Simulation summary

optB88-vdW//r²SCAN+rVV10 gives MoCl5 adsorbed on a full inhibitor layer of pyridine (bound by pyridine → pyridine*; 2.5 per nm²) on bare Ru(0001) slab (cell footprint 1.57 nm²) (remark: not checked against measurements) a ΔE_ads for the molecularly adsorbed state (negative = stable) of -1.64 eV. HSE06 on r²SCAN geometries gives an O atom (bonded to 1 In, 1 Ga and 2 Zn; 2.68 Å from the defect) at interstitial H (charge -1; as a hydroxyl; nearest metals In at 2.5 Å, Ga at 2.6 Å, In at 2.8 Å, In at 2.8 Å and Zn at 2.9 Å) in low-density a-InGaZnO4 model with ρ = 5.53 g·cm⁻³ (remark: such values missed their lab check; a learned potential made the glass; it may ionize in a larger cell; metals trap two of the electrons, and in HSE06 such forms are almost never as stable as charge +1) a ¹⁷O C_Q of 2.21 MHz. transition-state theory on ωB97M-V//r²SCAN+rVV10 gives the reaction [C4H9O3P]H* + Ru(EtCp)(dmpd) → [C4H9O3P]Ru(EtCp)* + Hdmpd (Ru(EtCp)(dmpd) = (2,4-dimethylpentadienyl)(ethylcyclopentadienyl)ruthenium) at a full inhibitor layer of butylphosphonic acid (bound by BuPO3H2 + OH* → PC4H10O3* + H2O; 0.7 per nm²) on methylated a-SiO2 slab modeling SiOCH, bearing 2.8 Si-CH3 groups and 1.4 OH groups per nm² (1.45 nm² surface unit cell, gas-phase pressure of 10 Pa) (remark: not checked against measurements; from a constrained structure, not a true saddle; one patch of a glass that a learned potential made; the slab may have a lower form; the top may be a constrained point on the way into the layer; with estimated vibrations) an Arrhenius activation energy referenced to the adsorbed state at 250 °C of 1.75 eV, a common logarithm of the forward reaction rate coefficient (per second, from the adsorbed state) at 250 °C of -3.1, a log10(k_rev/s⁻¹) at 250 °C of 3.0 and a log10 of the reactive uptake coefficient at 250 °C of -13.9. B2GP-PLYP-D3(BJ)//ωB97X-D3(BJ) gives gaseous SnF2I (name: difluoroiodotin) (remark: not checked against measurements; probably a little low, as the bonds to iodine come out too short) a vertical electron affinity of 3.35 eV and an anion vertical detachment energy of 4.26 eV. r²SCAN+rVV10 gives a slab model of the monoclinic HfO2 (111) surface (P21/c, free-standing, 8 cation layers) (H2O coverage of 4 per 49 Å² on each side) (remark: not checked against measurements) a ⟨M–OH⟩ bond length for surface OH shared by 2 metal centers of 2.14 Å, an average net charge from Bader analysis of surface OH attached to 2 metal centers of -0.69 e, a ⟨M–H2O⟩ bond length for surface H2O on 1 metal center of 2.37 Å and an average net charge from Bader analysis of surface H2O coordinated to 1 metal center of 0.02 e. scalar-relativistic r²SCAN gives the aluminum–zirconium neutral-atom pair in isolation (lowest state found, V(r)/(Z_1Z_2e²/4πε_0r)) (remark: not checked against measurements; r2SCAN's free Zr atom has a configuration that isn't the lowest in CCSD(T)) a φ(r = 1.5 Å) of 0.00267, a φ(r = 1.6 Å) of 0.00186, a φ(r = 1.8 Å) of 0.000788, a φ(r = 2 Å) of 0.000176, a φ(r = 2.2 Å) of -0.000307 and a φ(r = 2.4 Å) of -0.000588. PBEsol on r²SCAN geometries predicts that the Si primary knock-on atom (PKA) in Si [Fd-3m] (PKA bonded to 4 Si, 144-atom supercell, T = 0 K, recoil about 3° off [100] and 52° from the direction to a bonded neighbor, impact parameter 1.9 Å with the Si atom 1.4 Å ahead, single trajectory at a PKA energy of 15.7 eV) (remark: not checked against measurements) has a trajectory maximum of E_pot − E_pot(perfect crystal) of 11.95 eV. harmonic transition-state theory on RPBE//rev-vdW-DF2 predicts that the elementary step MoBr4* + Si* → MoBr3* + SiBr* on Mo(110) (remark: the barrier may be far too high, as the path may not begin at the reactant's lowest pose; only an estimate, as no saddle converged; a reactant or product has no intact minimum) has a lg(k_f/s⁻¹) at 200 °C, site-normalised, unit coverages of -3.4, a lg(k_f/s⁻¹) at 300 °C, site-normalised, unit coverages of -0.6 and a lg(k_f/s⁻¹) at 400 °C, site-normalised, unit coverages of 1.4. HSE06-D3(BJ)//r²SCAN+rVV10 with a ωB97M-V cluster correction gives the etch step (*Ge)GeCl3 → *GeCl + GeCl2(g) (GeCl2 leaving; once the site has reacted with 2 Cl2) on Ge(100)-(2×1), with one Cl on each dimer atom (1.28 nm² cell) (remark: not checked against measurements; includes the strain of a crowded layer) a reaction energy with the products still adsorbed of -0.20 eV.